When Al segregated to the coincidence interface between Rh(111) and TiN(001) (one solute atom per 1.00 nm², matched at 16:11 surface cells, rotated by 4.3°, TiN strained by 2.4% and -0.8%) is calculated with r2SCAN meta-GGA (remark: not checked against measurements; an idealized interface, with no sites tried inside the TiN; the host has moments that may be an artifact), the surface segregation energy, substitutional solute in bulk Rh to the Rh fracture surface, negative if bound is -0.27 eV.

When Mg at the coincidence interface of Rh(111) with two sheets of graphene (one solute atom per 0.81 nm², matched at 13:16 surface cells, rotated by 13.9°, graphene strained by -1.6% and -1.6%) is calculated with r²SCAN+rVV10 (remark: not checked against measurements; an idealized interface, with no sites tried inside the graphene; the host has moments that may be an artifact), the surface segregation energy, substitutional solute in bulk Rh to the Rh fracture surface, negative if bound is -0.77 eV.